First-principles data

rutile germanium dioxide, Pd dopant on a Ge site (Pd$_{Ge}$), charge -1, spin 1/2, about C2h symmetry, nucleus: Ge with 6 O at 1.86 to 1.92 Å, 3.43 Å from the atom with the most spin, mean of 2 alike / r2SCAN on HSE06 geometries / ⁷³Ge NQCC (eQV_zz/h): 11.2 MHz / net unpaired spin inside the atomic Voronoi polyhedron: 0.002 electrons